Calculated properties

1. Al₂In₂AsSb₃ in C2, #5: MACE-MPA-0 (machine-learned potential) volume 31.0 Å³/atom